Calculated properties

When cubic cesium triiodogermanate is calculated with PET-OMAD-S (machine-learned potential), the B_0 is 19 GPa.
We ran PBEsol on Fe3GaBi (R-3m) (-1.6% biaxial strain in the (0001) plane) and found that its density of electronic states g(E) within roughly 0.2 eV on either side of the Fermi level is 0.550 states/eV per atom, its DOS spin polarization near E_F is 12.72 % and its maximum local spin moment is 2.102 μ_B.
We ran PBE+D3(BJ) on Al3 As2 P1 (P3m1) and found that its hole effective mass m_h* harmonically averaged over directions is 0.276 m_e, its Hill shear modulus is 43.67 GPa, its E_VRH is 110.2 GPa, its single-crystal elastic constant C11 is 143.9 GPa and its single-crystal elastic constant C12 is 48.20 GPa.
We ran PBE on Ga3AlN4 (P3m1) and found that its calculated band gap is 2.04 eV. In experiments on Al0.25Ga0.75N (alloy), the optical gap is 4.2 eV (film, nanostructure, 10 K, approximate absorption edge, waveguide layer in GaN quantum dot heterostructure, photoluminescence excitation).
When intermetallic AgAuCd2Bi2 (R3m) is calculated with SCAN, the density of electronic states g(E) within roughly 0.2 eV on either side of the Fermi level is 0.317 states/eV per atom.
When phosphorus(III) iodide (R-3) is calculated with PBEsol+D3(BJ), the calculated E_g^dir is 2.094 eV.
When a freestanding sheet of Bi2 S1 Te2 (uniaxial ε = +2.4% along the shortest lattice translation) is calculated with HSE06, the IP is 5.98 eV.
When the cesium thallium bismuth bromide Cs2TlBiBr6 (Fm-3m) is calculated with PBE, the electron effective mass is 0.25 m_e.